Within HSE, RuCuO4 in P2_1/c, No. 14 is found to have a calculated band gap of 0.0 eV.